Simulation summary

According to GGA-PBEsol, VAlO3 (R-3) has a density of states within about 0.2 eV of the Fermi level of 0.547 states/eV per atom, a spin polarisation near the Fermi level of 99.67 % and a largest spin moment on one atom of 1.453 μB.